MgHf<sub>2</sub>CoNi<sub>2</sub>Sb<sub>3</sub> (P3m1), gap: HSE06, wavelength: 365, period: 100, width: 30, height: 200 / Meep, on r2SCAN with the gap of HSE06 / wire-grid transmittance at 365 nm: 50 %
TiMo<sub>3</sub>N<sub>4</sub> (Fmm2) / Meep, on r2SCAN / wire-grid transmittance at 365 nm: 58 %
Sc<sub>3</sub>Ru<sub>4</sub>Sn (Im-3m), gap: HSE06, wavelength: 365, period: 100, width: 30, height: 150 / an index that was given by hand (remark: with an index that was given by hand) / wire-grid transmittance at 365 nm: 58 % / film's refractive index n at 365 nm: 4.01 / film's extinction coefficient k at 365 nm: 2.43
CaMg<sub>2</sub>Sb<sub>2</sub> (P-3m1), gap: HSE06, wavelength: 365, period: 100, width: 30, height: 150 / an index that was given by hand (remark: with an index that was given by hand) / wire-grid transmittance at 365 nm: 58 % / film's refractive index n at 365 nm: 4.02 / film's extinction coefficient k at 365 nm: 2.49